Formula & Symmetry & Method & Remark & Formation energy from the elements [eV/atom] \\
\hline
Zr4N & Pm-3m & GGA-PBEsol & - & -0.81 \\
tetragonal AlInPSb & P-4m2 & LDA & - & -0.20 \\
tetragonal AlGaIn2P4 & I-42m & PET-MAD-S 1.6 (machine-learned potential) & - & -0.48 \\
L21 GaFe2Mn & Fm-3m & rSCAN & not the ground state; doubtful: it includes the strain energy of another functional's geometry & 0.03 \\